We ran r2SCAN+rVV10 on r2SCAN geometries on decohesion at a (111) layer of silver atoms substituting for iridium in Ir (iridium) (No. 225) (3.91 Ag per nm² or 1 per 4 primitive cells of the plane, neutral cell, cut between atomic planes 2.22 Å apart) (remark: not checked against measurements) and found that its change in rigid work of separation per Ag atom relative to the pure crystal is -0.85 eV, its critical stress σc for rigid cleavage, estimated at the r²SCAN peak-stress opening is 39.5 GPa and its relative change in cohesive strength vs. the pure crystal (estimated at the r2SCAN peak-stress separation) is -12.3 %.